With PBE+U, we obtain for cubic BaTiO3 (Pm-3m) a calculated smallest direct gap of 2.182 eV. As measured, it has a band gap of 3.41 eV (thermal gap from high-temperature equilibrium conductivity (above 600 C), conductivity minimum vs PO2).